Q: What does PBEsol+DMFT give for GaNi₅Se₂ in I4/mmm, no. 139 (-1% (001) biaxial strain)?
A: The largest lasting moment of a d shell in the paramagnet is 0.079 μB, the largest instantaneous moment of a d shell is 1.025 μB and the mass enhancement of the quasiparticles is 1.404.

Task: estimate the PBEsol+DMFT result for Au₂Fe₃Ho in P6/mmm, no. 191 (same cell size and shape as HoFe₃Cu₂).
Answer: largest lasting moment of a d shell in the paramagnet 1.434 μB, largest instantaneous moment of a d shell 2.176 μB and mass enhancement of the quasiparticles 3.189

Q: What does PBEsol+DMFT give for Fe₅SbAs₃ in Imm2, no. 44 (shear strain of +4.5% between the [001] and [100] directions)?
A: The largest lasting moment of a d shell in the paramagnet is 1.411 μB, the largest instantaneous moment of a d shell is 2.133 μB and the mass enhancement of the quasiparticles is 2.476.

Q: What does PBEsol+DMFT give for Al₃Co₃Si in R3̄m, no. 166?
A: The largest lasting moment of a d shell in the paramagnet is 0.231 μB, the largest instantaneous moment of a d shell is 1.311 μB and the mass enhancement of the quasiparticles is 1.480.

Q: What does PBEsol+DMFT give for Fe₃CrNb₂ in P6₃/mmc, no. 194?
A: The largest lasting moment of a d shell in the paramagnet is 0.487 μB, the largest instantaneous moment of a d shell is 2.018 μB and the mass enhancement of the quasiparticles is 1.473.

Task: estimate the PBEsol+DMFT result for MoAl2SbO8 in Cmmm (remark: not the ground state).
Answer: largest lasting moment of a d shell in the paramagnet 0.930 μB and largest instantaneous moment of a d shell 1.656 μB

Task: estimate the PBEsol+DMFT result for Co2Al3 in I4/mmm (at 1.5 GPa).
Answer: largest lasting moment of a d shell in the paramagnet 0.293 μB, largest instantaneous moment of a d shell 1.331 μB and mass enhancement of the quasiparticles 1.595

Q: What does PBEsol+DMFT give for Ni₅CoFeMn in Amm2, no. 38?
A: The largest lasting moment of a d shell in the paramagnet is 3.413 μB and the largest instantaneous moment of a d shell is 3.601 μB.

Task: estimate the PBEsol+DMFT result for MoWSi4 in P4/nmm (+1% biaxial strain in the (001) plane).
Answer: largest lasting moment of a d shell in the paramagnet 0.085 μB, largest instantaneous moment of a d shell 1.666 μB and mass enhancement of the quasiparticles 1.030

Q: What does PBEsol+DMFT give for Sn₄TiC₅ in P3m1, no. 156?
A: The largest lasting moment of a d shell in the paramagnet is 0.038 μB and the largest instantaneous moment of a d shell is 1.446 μB.

Task: estimate the PBEsol+DMFT result for AlPd₃ in Pm3̄m, no. 221.
Answer: largest lasting moment of a d shell in the paramagnet 0.043 μB, largest instantaneous moment of a d shell 0.697 μB and mass enhancement of the quasiparticles 1.067

Task: estimate the PBEsol+DMFT result for W2MoO6 in P-31m.
Answer: largest lasting moment of a d shell in the paramagnet 0.737 μB, largest instantaneous moment of a d shell 1.833 μB and mass enhancement of the quasiparticles 1.528

Q: What does PBEsol+DMFT give for Sn₂Co₄CuMn in P4/mmm, no. 123 (-0.75% (001) biaxial strain)?
A: The largest lasting moment of a d shell in the paramagnet is 3.252 μB and the largest instantaneous moment of a d shell is 3.463 μB.

Task: estimate the PBEsol+DMFT result for NiIrZr₂ in Amm2, no. 38.
Answer: largest lasting moment of a d shell in the paramagnet 0.028 μB, largest instantaneous moment of a d shell 1.031 μB and mass enhancement of the quasiparticles 1.044

Q: What does PBEsol+DMFT give for AlCrF₆ in P4/mmm, no. 123 (ordering with P4/mmm symmetry, 33% of pairs unlike)?
A: The largest lasting moment of a d shell in the paramagnet is 2.926 μB and the largest instantaneous moment of a d shell is 3.010 μB.

Task: estimate the PBEsol+DMFT result for ZrCrNi4Te6 in Pm (on the lattice of ZrTiNi4Te6).
Answer: largest lasting moment of a d shell in the paramagnet 2.912 μB and largest instantaneous moment of a d shell 3.351 μB

Task: estimate the PBEsol+DMFT result for NbTiPbBaO₆ in I4/mmm, no. 139 (under 1.5 GPa pressure).
Answer: largest lasting moment of a d shell in the paramagnet 0.159 μB, largest instantaneous moment of a d shell 1.453 μB and mass enhancement of the quasiparticles 1.221

Q: What does PBEsol+DMFT give for TiCr₂Te₂Se₂ in Cm, no. 8 (-0.5% strain applied along the [100] axis)?
A: The largest lasting moment of a d shell in the paramagnet is 3.675 μB and the largest instantaneous moment of a d shell is 3.852 μB.

Task: estimate the PBEsol+DMFT result for W₂TiTa in P4/mmm, no. 123.
Answer: largest lasting moment of a d shell in the paramagnet 0.136 μB, largest instantaneous moment of a d shell 1.591 μB and mass enhancement of the quasiparticles 1.043

Task: estimate the PBEsol+DMFT result for NiLaO₆I in P312, no. 149.
Answer: largest lasting moment of a d shell in the paramagnet 1.870 μB and largest instantaneous moment of a d shell 1.908 μB

Q: What does PBEsol+DMFT give for Ag₃PdSc₄ in P4/mmm, no. 123?
A: The largest lasting moment of a d shell in the paramagnet is 0.000 μB, the largest instantaneous moment of a d shell is 0.737 μB and the mass enhancement of the quasiparticles is 1.002.

Q: What does PBEsol+DMFT give for Mn₂S₃ in R3̄c, no. 167 (under 3 GPa pressure)?
A: The largest lasting moment of a d shell in the paramagnet is 1.829 μB, the largest instantaneous moment of a d shell is 2.509 μB and the mass enhancement of the quasiparticles is 3.878.

Q: What does PBEsol+DMFT give for Cu₂LuO₄ in I4₁/a, no. 88 (-1% strain applied along the [001] axis)?
A: The largest lasting moment of a d shell in the paramagnet is 0.328 μB, the largest instantaneous moment of a d shell is 0.862 μB and the mass enhancement of the quasiparticles is 2.097.

Task: estimate the PBEsol+DMFT result for MnPtO₂ in R3̄m, no. 166 (same cell size and shape as PtCoO₂).
Answer: largest lasting moment of a d shell in the paramagnet 2.787 μB and largest instantaneous moment of a d shell 3.022 μB

Task: estimate the PBEsol+DMFT result for MnFeB8 in P2/m.
Answer: largest lasting moment of a d shell in the paramagnet 0.426 μB, largest instantaneous moment of a d shell 1.780 μB and mass enhancement of the quasiparticles 1.609

Task: estimate the PBEsol+DMFT result for VBaH₆ in R3̄, no. 148.
Answer: largest lasting moment of a d shell in the paramagnet 1.143 μB and largest instantaneous moment of a d shell 1.666 μB

Task: estimate the PBEsol+DMFT result for PtPdOCl₂ in C2/c, no. 15.
Answer: largest lasting moment of a d shell in the paramagnet 0.060 μB and largest instantaneous moment of a d shell 0.840 μB

Q: What does PBEsol+DMFT give for CuCoRuTi₃ in P4mm, no. 99?
A: The largest lasting moment of a d shell in the paramagnet is 0.304 μB, the largest instantaneous moment of a d shell is 1.651 μB and the mass enhancement of the quasiparticles is 1.273.

Q: What does PBEsol+DMFT give for CoMnGe in P6̄2m, no. 189?
A: The largest lasting moment of a d shell in the paramagnet is 3.031 μB and the largest instantaneous moment of a d shell is 3.289 μB.

Task: estimate the PBEsol+DMFT result for CuAl2O4 in Fd-3m (+1% uniaxial strain along [111]).
Answer: largest lasting moment of a d shell in the paramagnet 0.946 μB and largest instantaneous moment of a d shell 0.975 μB

Q: What does PBEsol+DMFT give for GaFe₆Ta in P4/mmm, no. 123?
A: The largest lasting moment of a d shell in the paramagnet is 1.565 μB and the largest instantaneous moment of a d shell is 2.192 μB.

Q: What does PBEsol+DMFT give for Co₄Pt₄Fe in I4/mmm, no. 139?
A: The largest lasting moment of a d shell in the paramagnet is 2.421 μB and the largest instantaneous moment of a d shell is 2.721 μB.